First-principles data

α-cristobalite SiO2(101) with 4.9 single silanols per nm², C atom (bonded to 3 H and C; one of 8 alike) of intact adsorbed Hf(OiPr)4, coverage 0.61 per nm² | HSE06 ΔSCF on r²SCAN+rVV10 geometries (remark: its lab check passed, but had no case like this; at best metastable, as a reacted form is lower) | carbon 1s ionisation energy referred to the adsorbate-free surface's vacuum level after calibration against a single measured line 289.98 eV
hydroxylated monoclinic HfO2(-111) surface (2.3 terminal OH/nm², 2.3 bridging OH/nm²), C atom (in C2H5S; bonded to 3 H and C) of the adsorbed product of the step OH* + EtSH → SEt* + H2O, coverage 0.76 × 10¹⁴ cm⁻² | PBEsol ΔSCF on r²SCAN+rVV10 geometries (remark: its lab check passed, but had no case like this; the product may have lower forms) | carbon 1s ionisation energy referred to the adsorbate-free surface's vacuum level after calibration against a single measured line 289.62 eV